Simulation summary

With PBEsol (partly with r2SCAN force constants) + T-matrix and Boltzmann transport, we obtain for W on the Ga site (W_Ga) in IGZO (ZnInGaO₄) [R3m, rhombohedral] (ordered structure, charge state +3, phonon-carrier scattering neglected, defect concentration 1×10²⁰ cm⁻³, directionally averaged) (remark: the same calculation in r2SCAN missed its lab check on dopants that give free carriers; the defect's scattering is probably a little low; the real, disordered material conducts heat much less well) a lattice thermal conductivity at 300 K with defect scattering from force-constant changes only of 18.7 W/m·K. With HSE06 (partly with r2SCAN force constants) + T-matrix and Boltzmann transport, we obtain for In on the Si site (In_Si) in β-trisilicon tetranitride [P6₃/m, hexagonal] (q = -1, w/o free-carrier scattering, directional avg.) (remark: the same calculation in r2SCAN missed its lab check on dopants that give free carriers; the defect's scattering is probably a little low; may not be converged in the phonon mesh; this method makes the pure crystal's conductivity far too high; a defect's relative effect may be much too large) a defect density required to reduce the lattice thermal conductivity by 10% at 300 K of 1.8e+18 per cm³ and a defect density required to reduce the lattice thermal conductivity by 50% at 300 K of 3.1e+19 per cm³. With r2SCAN ΔSCF, we obtain for an O atom (bonded to 2 Hf at 1.95 to 1.97 Å with an angle of 108°; 2.7 Å from the defect's centre; 4.3 Å into the monoclinic HfO2(010) from the electrode's outer plane) at interstitial O (2.1 Å into the monoclinic HfO2(010) from the electrode's outer plane) in a stack of TiN(001)/monoclinic HfO₂(010)/TiN(001) capacitor (remark: atoms' shifts narrowly missed their lab check; one small model of the interface; the stack has a lower, rebuilt form; includes a wider rearrangement of the stack; atoms move off their sites; the shift's zero is unsure by a few tenths of an eV) an O 1s BE shift (zero at the mean line of defect-free monoclinic HfO₂(010), 3–5.5 Å from the metal) of -1.17 eV. With PBE0-D3(BJ)/SMD//B3LYP-D4 with no outer waters, we obtain for the aqueous conversion of [Ce(C3H3O4)(OH)(H2O)6]²⁺ (square antiprismatic, singlet, ligand bound by 1 carboxyl O, protonated at carboxyl O) to [Ce(C3H2O4)(H2O)7]²⁺ (tricapped trigonal prismatic, singlet, ligand bound by 2 carboxyl O) (balanced by liquid water; ligand, in any protonation state: malonate) (remark: not checked against measurements) a ΔG⦵ at 25 °C of 20.3 kJ mol⁻¹. Calculations on the Si vacancy on Ni-terminated δ-Ni2Si(100) (most stable bulk-truncated termination) with r²SCAN (remark: not checked against measurements; its lowest form is Ni vacancy plus Ni on Si's site; a lower path may exist; uses lower magnetic states in which it wasn't relaxed) yield a Vineyard hopping prefactor ν, [010] direction of 13 THz and an imaginary frequency of the transition state for diffusion along [010] (absolute value) of 2.7 THz. Calculations on a polar o-phase (Pca21) ZrO₂ (101) film with 6 layers of metal ions and vacuum on both sides (polar direction c, 37 Å² surface cell with 1 H⁺ attached to the negative face and 1 OH⁻ to the positive face) with r2SCAN+rVV10 (remark: not checked against measurements) yield a mean bond length in cation plane 1 from the P+ surface of 2.085 Å, a mean bond length in cation plane 2 from the P+ surface of 2.175 Å, a mean bond length in cation plane 3 from the P+ surface of 2.159 Å, a mean bond length in cation plane 4 from the P+ surface of 2.150 Å, a mean bond length in cation plane 5 from the P+ surface of 2.140 Å and a mean bond length in cation plane 6 from the P+ surface of 2.078 Å. Calculations on a free-standing (001) film of 6 cation layers cut from anatase (I41/amd) TiO2 (2×2 cell, with 1 NH3 taken up on each face per 57 Å² cell) with r2SCAN on r2SCAN+rVV10 geometries (remark: not checked against measurements; these methods wrongly put other TiO2 phases below rutile) yield an excess energy over bulk rutile (space group P42/mnm) and isolated NH₃ at 0 K of 216.6 meV per cation and an energy of the parent bulk crystal relative to bulk rutile (P42/mnm) of -42.5 meV per cation. Calculations on the aqueous conversion of [Zn(NO2)(H2O)4]⁺ (distorted octahedral, singlet, ligand bound by 2 O) to [Zn(NO2)(H2O)3]⁺ (trigonal bipyramidal, singlet, ligand bound by 2 O) (balanced by liquid water; ligand, in any protonation state: nitrite) with PBE0-D3(BJ)/SMD//B3LYP-D4 with no outer waters (remark: not checked against measurements) yield a ΔG⦵ at 25 °C of 7.2 kJ mol⁻¹. With RPBE//rev-vdW-DF2, we obtain for the O-transfer step from adsorbed HCOO to the Ru(0001) surface, HCOO* → HCO* + O* (remark: not checked against measurements) a reaction energy with each species adsorbed separately of 0.13 eV. Calculations on polar orthorhombic (Pca21) ZrO2 with Sr on 3.12% of the cation sites and compensating vacancies on 1.56% of the O sites (stress-free, one quasi-random Zr31SrO63 cell, uniform polarization reversal with the polar and spacer layers swapping roles) with GGA-PBEsol (remark: not checked against measurements) yield a polarization switching barrier of 42.5 meV per formula unit, a total energy change on polarization reversal with the dopant configuration frozen of 20.6 meV per formula unit and a Ps along c (ΔP/2) of 49.2 μC cm⁻². Calculations on tetraisopropoxohafnium adsorbed on a-SiO₂ with an OH site density of 4.1 sites/nm² (1.45 nm² surface unit cell, gas-phase pressure of 10 Pa) with transition-state theory on r2SCAN+rVV10 (remark: not checked against measurements; one patch of a glass that a learned potential made; the slab has a lower form) yield a log10(θ) at adsorption-desorption equilibrium for the intact molecule, 250 °C, reactions ignored of -1.4. With r2SCAN ΔSCF on HSE06 geometries, we obtain for a Si atom (bonded to 4 O at 1.62 to 1.63 Å; 5.8 Å into the amorphous SiO2 from the interface) in a stack of amorphous SiO2 on β-Ga2O3(001) (remark: atoms' shifts narrowly missed their lab check; one small model of the interface; the frozen core made Si's shifts 12% too large in test molecules) a silicon 2p binding energy minus its average over the interior of the amorphous SiO₂ layer of 0.02 eV. Calculations on tetrakis(ethylmethylamido)hafnium adsorbed on a full inhibitor layer of acetylacetone (enol) (bound by Hacac + OH* → C5H7O2* + H2O; 3.3 per nm²), less one molecule per cell, on amorphous HfO2 with 6.7 OH per nm² (1.19 nm² cell, gas at 10 Pa) with transition-state theory on r2SCAN+rVV10 (remark: not checked against measurements; crowded by its periodic images; one patch of a glass that a learned potential made; with estimated vibrations) yield a log10(θ) at adsorption-desorption equilibrium for the intact molecule, 250 °C, reactions ignored of -8.1. With CCSD(T)//ωB97X-D3(BJ), we obtain for the gas-phase dissociative electron attachment e⁻ + CrOBr → CrO⁻ + Br (remark: not checked against measurements; some of this molecule's thresholds have a large triples correction; a ground state's spin is unsure) a 0 K thermochemical threshold energy of 2.71 eV. With GGA-PBEsol, we obtain for the band of the bend of SiH bonded to Ge and two Si (4 modes per cell) at the reacting site before the step H* + H* → H2(g) (at two bonded surface atoms (Si-H and Ge-H)) on H/Si(110) (cell area 1.3 nm²) (remark: not checked against measurements; rough, from few k-points) an in-plane IR intensity per cell (x + y) of 1300 km/mol. With r²SCAN, we obtain for an O atom (neighbours Zn at 1.98 Å (which has 4 O), Ga at 2.01 Å (5 O), In at 2.14 Å (5 O), In at 2.37 Å (4 O); 2.31 Å from the defect) at an O vacancy holding one H (charge -1; as H on metal; the missing O was bonded to 2 In and 2 Zn; nearest metals In at 1.3 Å, In at 1.7 Å, In at 2.8 Å, Zn at 3.8 Å and Ga at 3.8 Å) in non-crystalline In–Ga–Zn oxide with [In]:[Ga]:[Zn] = 3:1:2 (remark: such values missed their lab check; a learned potential made the glass; metals trap two of the electrons, and in HSE06 such forms are almost never as stable as charge +1) a C_Q(¹⁷O) of -2.13 MHz and an EFG asymmetry parameter η of 0.42. With ωB97M-V//ωB97X-D3(BJ), we obtain for gaseous BH3(PH3) (name: trihydrido(phosphine)boron) (remark: not checked against measurements; the ion is at best metastable; a dipole-bound anion wouldn't show in this basis) an electron affinity (adiabatic, anion in loosely held pieces) of -0.23 eV. With ωB97M-V//ωB97X-D3(BJ), we obtain for the gas-phase dissociation Ta(NtBu)(NMe2)⁺ → Ta(NMe2) + NtBu⁺ (rearranged) (remark: not checked against measurements) a dissociation energy at 0 K of 5.65 eV. With r²SCAN, we obtain for a Zn atom (bonded to 5 O; 2.79 Å from the defect) at interstitial H (charge +1; as a hydroxyl; nearest metals Zn at 2.6 Å, Zn at 2.6 Å, In at 2.6 Å, Zn at 2.8 Å and Zn at 2.8 Å) in amorphous In-Ga-Zn oxide (In:Ga:Zn = 5:1:6) (remark: such values missed their lab check; a learned potential made the glass; includes a lasting rearrangement of the glass) a QCC C_Q for Zn-67 of -17.3 MHz and an EFG asymmetry parameter η of 0.74. With r2SCAN+rVV10, we obtain for a surface Rh atom (bonded to 9 Rh, and to Cl and W of the adsorbate; 0.1 Å above the adsorbate-free surface's top heavy atom; one of 2 alike) beside reacted WCl6 (split into Cl5W (on Rh) and Cl (on Rh)) on clean Rh(111) surface (coverage 1.01 × 10¹⁴ cm⁻²) (remark: other products may be lower) a minimum bond distance r_min(Rh–Rh) of 2.67 Å, a max. Rh-Rh bond distance of 2.76 Å, a surface–adsorbate Rh–Cl bond length of 2.39 Å and a surface–adsorbate Rh–W bond length of 2.70 Å. With PBEsol + Boltzmann transport with a constant mean free path, we obtain for Sr2Pd3P3 [Immm] (r2SCAN structure, axes a < b < c) (remark: the same calculation in r2SCAN missed its lab check; a component's sign depends on the scattering that is assumed; so anisotropic that a polycrystal's value can lie far from the mean) a normal Hall coefficient at 295 K (low field along a, negative for n-type conduction) of 6.42 ×10⁻¹⁰ m³/C, a 295 K ordinary Hall coeff. (low field, B along b, − for electrons, + for holes) of 9.52 ×10⁻¹⁰ m³/C, an ordinary Hall resistivity per unit field ρH/B at 295 K for weak B along c (negative for electron-like conduction) of 0.765 ×10⁻¹⁰ m³/C and a direction-averaged ordinary low-field Hall coefficient RH at 295 K (negative for electrons) of 5.57 ×10⁻¹⁰ m³/C. Calculations on the aqueous cleavage of the Si-Si bond of SiH2(OH)-SiH2CH3 (a cluster model of carbon-doped silicon) by HF (microsolvated by 3 extra waters, 1 mol/L etchant, associative route) with PBE0-D3(BJ)/SMD//B3LYP-D4 (remark: this method missed its lab check; in ωB97M-V/SMD it lies below a neighboring minimum, so is no barrier from that side) yield a ΔG‡(TS1) relative to separated reactants (Si–F formation + 2 H transfers, 25 °C) of 58.0 kJ mol⁻¹. With r²SCAN, we obtain for a Ga atom (bonded to 4 O; 3.22 Å from the defect) at interstitial H (charge -1; as H on metal; nearest metals In at 1.7 Å, Ga at 2.3 Å, In at 3.0 Å, Ga at 3.2 Å and Ga at 3.2 Å) in a-In-Ga-O (cation ratio In:Ga = 3:1) (remark: such values missed their lab check; a learned potential made the glass; the structure isn't a minimum in HSE06; usually not the lowest form at this charge; includes a lasting rearrangement of the glass) a ⁷¹Ga quadrupole coupling C_Q (eQV_zz/h) of 26.9 MHz and an EFG asymmetry parameter η of 0.88. With r²SCAN, we obtain for an O atom (bonded to 2 In and 2 Zn; 3.18 Å from the defect) at an O vacancy holding one H (charge -1; as H on metal; the missing O was bonded to 4 In; nearest metals In at 1.9 Å, In at 2.2 Å, In at 2.3 Å, In at 2.7 Å and Zn at 2.9 Å) in a-In-Zn-O (cation ratio In:Zn = 1:2) (remark: such values missed their lab check; a learned potential made the glass; it may ionize in a larger cell; metals trap two of the electrons, and in HSE06 such forms are almost never as stable as charge +1; the sign means little, as η is near 1) a C_Q(¹⁷O) of 2.01 MHz and an EFG asymmetry parameter η of 0.97. With LDA, we obtain for wurtzite AlN with B on 16.7% of the cation sites ((0001) film at +3% biaxial strain, one quasi-random Al40B8N48 cell, uniform polarization reversal through the layered hexagonal structure) (remark: not checked against measurements) a polarization switching barrier of 246.7 meV per formula unit and a total energy change on polarization reversal with the dopant configuration frozen of 0.8 meV per formula unit. With HSE06 (relaxed in HSE06), we obtain for an O₂_i molecule in a-In-Ga-Zn-O at an In:Ga:Zn atomic ratio of 5:1:3 (averaged over sites lining the voids) (remark: a learned potential made the glass; not checked against measurements, and a related check on crystals missed; the sites that gave a value needn't be typical) a (0/2-) charge transition level below the CBM of 0.33 eV. Calculations on substitutional H on the N site at a perfect basal ⟨a⟩ screw dislocation in gallium mononitride (GaN) [P6₃mc, hexagonal] (Burgers vector 1/3⟨11-20⟩, line along ⟨11-20⟩, core structure: shuffle set, in the middle of a six-membered ring, one defect per 12.7 Å of line) with r²SCAN (remark: this method missed its lab check in Si) yield a segregation energy to the dislocation for charge state +2, sign chosen so that positive means attraction of 1.76 eV, a segregation energy to the dislocation for charge state +1, sign chosen so that positive means attraction of 2.27 eV and a segregation energy to the dislocation for charge state 0, sign chosen so that positive means attraction of 2.71 eV. Calculations on a free-standing (10-10) film of 2 cation layers cut from hexagonal (P-3m1) La2O3 (Miller indices referred to a 3.9 × 3.9 × 6.1 Å cell, clean surface) with HSE06 on r2SCAN+rVV10 geometries (remark: this method missed its lab check; it may have no barrier to the lower form; only metastable; the k-mesh can miss a band edge) yield an ionization energy (IE) from the bulk VBM to the mean vacuum level of the two faces of 6.63 eV. With r²SCAN, we obtain for an added Ag atom in a-Ta₄₀W₃₅Si₂₅ (relaxation started from the biggest holes in the network, averaged over sites) (remark: a learned potential made the glass) a QB(Ag), relaxed site of -0.83 e, an Ag Bader volume at the local minimum of 17.3 Å^3, a magnetic moment on Ag at its relaxed site of 0.0 μ_B and a dNN of Ag at its relaxed site of 2.40 Å. With r²SCAN, we obtain for Cl substituting for Si at the coincidence interface of B20 CoSi(001) with bcc Ta(110) (minimum-energy site, one solute / 1.15 nm², 6:15 surface supercell match, θ = 1°, Ta strains 2.7% and -3.2%) (remark: an idealized interface, with no sites tried inside the Ta; the host has moments that may be an artifact; the interface was relaxed in a higher electronic state) a closest Cl-Co separation at the solute atom of 2.27 Å, a closest Cl-Ta separation at the solute atom of 2.41 Å, a closest Cl-Si separation at the solute atom of 2.92 Å, a Bader partial charge of the Cl impurity atom of -0.78 e and a Voronoi volume of the Cl solute of 14.4 Å^3. With rev-vdW-DF2//r2SCAN+rVV10, we obtain for the etch step *MoCl3 + *Cl → MoCl4(g) (the Mo is an adatom, and takes Cl from the terrace) on Mo(110) with 3.6×10¹⁴ Cl/cm² on its terrace (1.12 nm² surface cell) (remark: not checked against measurements; the open-shell product is less sure) an energy change of reaction through to fully separated products of 5.60 eV and a ΔE_des of the volatile product from its most stable adsorbed configuration located of 5.72 eV. Calculations on an O atom (neighbours Ga at 1.91 Å (which has 4 O), Zn at 2.00 Å (4 O), Zn at 2.08 Å (4 O), In at 2.31 Å (5 O); 2.37 Å from the defect) at interstitial H (charge 0; as H on metal; nearest metals Zn at 1.7 Å, Zn at 2.0 Å, In at 3.1 Å, Ga at 3.1 Å and Zn at 3.3 Å) in non-crystalline In–Ga–Zn oxide with [In]:[Ga]:[Zn] = 2:1:2 with r²SCAN (remark: a learned potential made the glass; the structure isn't a minimum in HSE06; this form is never the stable one in HSE06) yield a s-orbital spin population in the atom's PAW sphere of 0.006 electrons and a p component of the local spin magnetization in the PAW sphere of 0.139 electrons.